Simulation summary

Task: estimate the DFT-HSE06 result for ordered Ge0.5Si0.5O2 [Cm] (ordered, space group Cm, 50% unlike pairs) (remark: doubtful: it includes the strain energy of another functional's geometry).
Answer: E_rel (reference: Cm ordering, 75% unlike pairs) -0.646 meV atom⁻¹